DFT results

Crystal & Symmetry & Case & Theory & Volume [Å³/atom] \\
\hline
ordered W₀.₅Mo₀.₅Te₂ & P-3m1 & -0.75% (0001) biaxial strain & rev-vdW-DF2 & 25.1 \\